Compound & Case & Functional & Elastic strain energy [meV/atom] & Mean in-plane 2D stress (positive = tensile) [N/m] \\
\hline
GaSe (gallium selenide) & nanosheet, under an in-plane biaxial strain of +2.4% & r2SCAN & 10.28 & 2.255 \\